First-principles data

| formula | symmetry | system | method | remark | E_f [eV] |
|---|---|---|---|---|---|
| Mg3ZnO4 | Imm2 | neutral Cu interstitial, 32-atom cell, from the pure elements | GGA-PBEsol | - | 4.90 |
| InGa3P3As | R3m, #160 | neutral antisite As on the In sublattice, 32-atom supercell, referenced to the pure elements | DFT-LDA | doubtful: it includes the strain energy of another functional's geometry | 1.42 |
| V2ZnN | R-3m | neutral Zn vacancy, 28-atom cell, from the pure elements | PET-OMat-S (machine-learned potential) | - | 1.91 |
| Mg5NiO6 | C2/m | neutral Mg vacancy (site 1 of 3), 36-atom cell, from the pure elements | GGA-PBEsol | doubtful: the cell isn't fully relaxed | 5.37 |
| Ir3Ni | P4/mmm, #123 | neutral vacancy on the Ni sublattice, supercell of 32 atoms, under iridium-rich conditions | r2SCAN+SOC | doubtful: it includes the strain energy of another functional's geometry | 1.75 |
| TiNbCN | P-6m2 | neutral N-on-C antisite (next to 4 Nb and 1 Ti), 36-atom cell, from the pure elements | r2SCAN+SOC | - | -1.33 |
| LaPd6In | P4/mmm | neutral Pd vacancy (next to 4 La and 8 Pd), 32-atom cell, from the pure elements | GGA-PBEsol | - | 1.19 |
| La2Ga2Sn | P4/mbm, #127 | neutral vacancy on the Sn sublattice, 30-atom supercell, referenced to the pure elements | r²SCAN | - | 2.43 |
| Ga3AlSe4 | P63mc | neutral Ga vacancy (site 2 of 3), 48-atom cell, from the pure elements | HSE06+D3(BJ) | doubtful: it includes the strain energy of another functional's geometry | 3.40 |
| PbC2N2S2 | C2/c, #15 | neutral vacancy on the N sublattice, 28-atom supercell, referenced to the pure elements | DFT-LDA | doubtful: it includes the strain energy of another functional's geometry | 3.20 |
| FePt4Pd4 | I4/mmm, #139 | neutral vacancy on the Pd sublattice, 27-atom supercell, referenced to the pure elements | PET-OMat-S (machine-learned potential) | - | 1.42 |
| Ti3Co5 | Pbam, #55 | neutral interstitial H, supercell of 32 atoms, under titanium-rich conditions | r²SCAN | doubtful | -0.03 |